{"formula": "magnesium zirconate (MgZrO₃)", "sg": "#161", "xc": "the Bethe-Salpeter equation (on r²SCAN's bands)", "binding energy of the lowest singlet exciton by the Bethe-Salpeter equation [eV]": 1.004, "height of the lowest singlet exciton above the lowest triplet [meV]": 137.2, "best-polarised oscillator strength of the first bright exciton [per nm³]": 1.0, "total oscillator strength of the first bright exciton [per nm³]": 0.35, "separation of the lowest singlet from the first that isn't dark [meV]": 4, "height of the first bright exciton above the lowest singlet [meV]": 4}
{"formula": "Sr₃Sc₄O₉", "sg": "#146", "xc": "the Bethe-Salpeter equation (on r²SCAN's bands)", "binding energy of the lowest singlet exciton by the Bethe-Salpeter equation [eV]": 0.847, "height of the lowest singlet exciton above the lowest triplet [meV]": 97.6, "best-polarised oscillator strength of the first bright exciton [per nm³]": 0.7, "total oscillator strength of the first bright exciton [per nm³]": 0.22, "separation of the lowest singlet from the first that isn't dark [meV]": 0.000, "height of the first bright exciton above the lowest singlet [meV]": 0.000}